According to r2SCAN meta-GGA, potassium hafnium sulfide (KHf4S8) in R-3m has a density of 4.67 g/cm³, an energy above competing phases of -21 meV/atom, a cohesive energy of 5.67 eV/atom and a states at Fermi level of 0.33 per eV per atom. According to r2SCAN meta-GGA, ScAuGe in P63mc has a density of 9.33 g/cm³, an energy above competing phases of -51 meV/atom, a cohesive energy of 4.56 eV/atom and a states at Fermi level of 0.14 per eV per atom. At the optB86b-vdW level, CrB-type SrSi in Cmcm shows a density of 3.54 g/cm³, an energy above competing phases of -48 meV/atom and a states at Fermi level of 0.36 per eV per atom. As measured, it has a density of 3.39 g/cm³ (CrB type (CaSi isotype), single crystal). According to r2SCAN+rVV10, pyrite-type CdSe2 has a density of 6.14 g/cm³, an energy above competing phases of 18 meV/atom and a cohesive energy of 2.71 eV/atom.